Calculated properties

Task: estimate the r²SCAN+rVV10 result for the etch step (*O)HfF3 + HCl(g) → *OH + HfClF3(g) (HCl breaking the last Hf-O back bond; once the site has reacted with 2 HF; Hf in place of the reacting Si atom; the site also has a dative bond to *OH) on (101) surface of α-cristobalite SiO2 with a single-silanol density of 4.9 nm⁻² (simulation cell of 1.63 nm²) (remark: the reference surface relaxed to a lower form).
Answer: pre-reaction highest occupied energy level of the slab with respect to vacuum -8.51 eV, vacuum-referenced lowest unoccupied eigenvalue of the slab prior to the step -1.92 eV, E_HOMO − E_vac of the slab (after the step, any gaseous product desorbed) -8.14 eV and position of the slab's lowest empty electronic level after the step and loss of any gaseous product (vacuum level set to zero) -1.57 eV

Q: What does r²SCAN+rVV10 give for the etch step (*N)2(*NH)SiF + H2O(g) → (*N)2SiF(OH)···*NH2 (H2O adding across the Si-N back bond (to *NH); biaxially strained by -2%) on β-Si3N4(0001) with 6.0 NH2 and 6.0 NH per nm² (1.44 nm² cell)?
A: The pre-reaction highest occupied energy level of the slab with respect to vacuum is -4.36 eV, the vacuum-referenced lowest unoccupied eigenvalue of the slab prior to the step is -0.57 eV and the change in outward dipole moment per cell from the initial surface to the transition state is -0.05 e Å.

Q: What does r²SCAN+rVV10 give for the reaction SnCl4(g) + H* → SnCl3* + HCl(g) (exchange with a surface group; the two bonds swap partners) at a surface Si atom on H/Si(111) (in-plane supercell area of 1.15 nm²) (remark: its k-points omit Γ, so the gap may be too wide; other bonds change too)?
A: The energy of the slab's highest occupied state with respect to vacuum after reaction and desorption of any gaseous byproduct is -5.95 eV and the slab ε_LUMO referenced to the vacuum level (after the step, any evolved gas removed) is -4.69 eV.

Task: estimate the r²SCAN+rVV10 result for hydroxylated (001)-oriented monoclinic HfO2 with 7.6 bridging OH nm⁻², plus 3.8 adsorbed HCl nm⁻² (surface area of 1.05 nm² per cell).
Answer: E_HOMO of the slab (vs. vacuum level) -7.97 eV and E_CBM − E_vac of the slab -3.49 eV